According to r²SCAN, Cu2InGaSe2S2 (#42) (remark: without LO-TO splitting) has a highest-frequency Γ mode without LO–TO splitting of 329 1/cm.

According to MACE-MPA-0 (machine-learned potential), PbHgSnS3 (#156) has a wavenumber of the lowest-lying optical phonon at the Brillouin zone centre (negative if imaginary) of 25.10 1/cm.

At the LDA level, Sn2Se3 (P-3m1) shows a mean density of states in a window of roughly ±0.2 eV centred on EF of 0.466 states/eV per atom.

According to r²SCAN, CdMg2STe2 (#21) has a cell length a of 4.437 Å, a b of 7.207 Å, a cell length c of 10.15 Å, a density of 4.585 g/cm³ and an average distance from each atom to its closest neighbor of 2.698 Å.